Computed values

Compound & Space group & System & Method & Near-Fermi-level density of states (DOS, window half-width ≈ 0.2 eV) [states/eV per atom] \\
\hline
AgInAu2Sn & P3m1 & +2.4% biaxial strain in the (10-10) plane & GGA-PBEsol & 0.367 \\
orthorhombic AgPb$_{2}$Sn$_{2}$ & Ccc2, #37 & - & r²SCAN & 0.516 \\